At the r2SCAN meta-GGA level, tetragonal Hf6P2TiZr (P4/mmm, No. 123) shows an average volume per atom of 22 A^3/atom. At the PET-OMat-S (machine-learned potential) level, CoAgCu6 (Pmm2) shows an average volume per atom of 13 A^3/atom. At the r²SCAN+SOC level, hexagonal AlC2Mo2Ti (P63/mmc, No. 194) shows an average volume per atom of 12 A^3/atom. At the PET-OMat-S (machine-learned potential) level, tetragonal GaSi (I-4m2, No. 119) shows an average volume per atom of 17 A^3/atom.